Calculated properties

DFT-r2SCAN run on diamond-cubic germanium (Fd-3m), P on a lattice site paired with a F interstitial defect, at the measured lattice, charge 0, C3v symmetry, atom: the defect's P, with 4 Ge as neighbours (remark: the cell may be too small) finished: largest eigenvalue of the on-site force-constant matrix (all other atoms held fixed) = 10.7 eV/Å², on-site IFC (intermediate axis, other atoms fixed) = 10.7 eV/Å², self-force constant along the softest principal axis with the rest of the lattice frozen = 8.68 eV/Å²
transition-state theory on rev-vdW-DF2//r2SCAN+rVV10 run on β-Si3N4(0001) with 6.0 OH/nm² and 6.0 NH/nm², reaction N-H* + Hf(NMe2)4 → N-Hf(NMe2)3* + HNMe2 (Hf(NMe2)4 = tetrakis(dimethylamido)hafnium), 1.50 nm² cell, gas at 10 Pa (remark: this method missed its lab check on sticking probabilities; an upper limit; from a constrained structure, not a true saddle; other bonds change too; the final products' energy is unknown; the product isn't quite the equation's; the slab has a lower form; with estimated vibrations) finished: log10 of the net turnover frequency in s⁻¹ at 150 °C, neglecting competing reactions = -1.9, log10 of the net turnover frequency in s⁻¹ at 250 °C, neglecting competing reactions = -2.1, log10 of the net turnover frequency in s⁻¹ at 350 °C, neglecting competing reactions = -2.2, log10 of the net turnover frequency in s⁻¹ at 450 °C, neglecting competing reactions = -2.2
HISS run on V_O + NH complex near the a-Al2O3/a-InGaZnO4 interface, 1.5 Å into the amorphous InGaZnO4 from interface 1 (remark: one site in one model; the passivant doesn't stay bonded at the defect; includes a wider rearrangement of the stack; the same calculation in HSE06 missed its lab check) finished: +4/+2 trap level above the valence band edge of amorphous InGaZnO4 = 1.62 eV
ωB97M-V//ωB97X-D3(BJ) run on gas-phase reaction SiCl(CH3)3 + Si(O)(OSiH3)3 → SiCl(CH2)(CH3)2 + Si(OH)(OSiH3)3, second reactant: a molecular model of a non-bridging oxygen, which is an Si-O radical; surface modeled: silica finished: κ_Eck at 100 °C for the highest-lying TS = 1, κ_Eck at 200 °C for the highest-lying TS = 1, κ_Eck at 300 °C for the highest-lying TS = 1, κ_Eck at 400 °C for the highest-lying TS = 1